Calculated properties

According to r²SCAN+rVV10, Cs₂Cd₆S₇ (No. 113) has a computed band gap of 1.75 eV.

At the r²SCAN level, Fe6SnSb3 (P63/m) shows a largest atomic moment of 2.89 μB, a magnetisation of 1.06 T, a size of the spin polarisation at Fermi level of 41 % and a lead of parallel spins over the best other order of 27 meV per magnetic atom.